Calculated properties

Crystal; Theory; Result
Mn⁴⁺-activated K2SiF6 under a pressure of 8 GPa; embedded-cluster CASCI(3,5) on r2SCAN orbitals; "energy of the ²E state 1.791 eV; ⁴T_2 Stokes shift 0.366 eV; photon energy of the emitted light 1.791 eV"
Cs2NaYCl6 doped with trivalent molybdenum; embedded-cluster CASCI(3,5) on r2SCAN orbitals; "energy of the ²E state 1.274 eV; ⁴A_2 → ⁴T_2 absorption energy 2.542 eV; ⁴T_2 Stokes shift 0.593 eV; photon energy of the emitted light 1.274 eV"
Cr(III)-doped Cs2LiInF6 pressurized to 3 GPa; our DFT code and PySCF (periodic CASCI); "energy of the ²E state 1.930 eV; ⁴A_2 → ⁴T_2 absorption energy 1.875 eV; ⁴T_2 Stokes shift 0.533 eV; photon energy of the emitted light 1.342 eV"
Cr(III)-doped K2LiScF6 pressurized to 2 GPa; VASP and PySCF (embedded CASSCF); "energy of the ²E state 2.441 eV; ⁴A_2 → ⁴T_2 absorption energy 1.840 eV; ⁴T_2 Stokes shift 0.328 eV; photon energy of the emitted light 1.512 eV"
K2LiAlF6:Cr³⁺ at 7.5 GPa; our DFT code and PySCF (periodic CASCI); "energy of the ²E state 1.933 eV; ⁴A_2 → ⁴T_2 absorption energy 2.020 eV; ⁴T_2 Stokes shift 0.353 eV; photon energy of the emitted light 1.667 eV"
Cs2NaGaF6 doped with trivalent chromium; VASP and PySCF (embedded CASSCF); "energy of the ²E state 2.443 eV; ⁴T_2 Stokes shift 0.338 eV; photon energy of the emitted light 1.392 eV"
Cr(III)-doped Rb2NaGaF6 pressurized to 4 GPa; our DFT code and PySCF (periodic CASCI); "energy of the ²E state 1.948 eV; ⁴A_2 → ⁴T_2 absorption energy 1.907 eV; ⁴T_2 Stokes shift 0.381 eV; photon energy of the emitted light 1.526 eV"
Cs2NaInF6 doped with trivalent chromium; embedded-cluster CASCI(3,5) on r2SCAN orbitals; "energy of the ²E state 1.960 eV; ⁴T_2 Stokes shift 0.374 eV; photon energy of the emitted light 1.319 eV"
Cs2LiScCl6 doped with trivalent chromium; VASP and PySCF (embedded CASSCF); "energy of the ²E state 2.369 eV; ⁴A_2 → ⁴T_2 absorption energy 1.462 eV; photon energy of the emitted light 1.135 eV"
Cr(III)-doped Rb2NaAlF6 pressurized to 1 GPa; our DFT code and PySCF (periodic CASCI); "energy of the ²E state 1.951 eV; ⁴A_2 → ⁴T_2 absorption energy 1.883 eV; photon energy of the emitted light 1.495 eV"
Rb2NaScCl6:Cr³⁺; VASP and PySCF (embedded CASSCF); "energy of the ²E state 2.372 eV; ⁴A_2 → ⁴T_2 absorption energy 1.509 eV; photon energy of the emitted light 1.202 eV"
Rb2SiF6:Mn⁴⁺ at 8 GPa; our DFT code and PySCF (periodic CASCI); "energy of the ²E state 1.791 eV; ⁴T_2 Stokes shift 0.400 eV; photon energy of the emitted light 1.791 eV"